{"formula": "F-decorated O vacancy near the interface of amorphous SiO2 on amorphous InGaZnO4 (interface model 2)", "case": "within non-crystalline SiO2, 0.5 Å from interface no. 2", "xc": "HISS", "remark": "one site in one model; shallow levels aren't counted; includes a wider rearrangement of the stack", "charge state stable throughout the band gap of amorphous InGaZnO4 [e]": 1}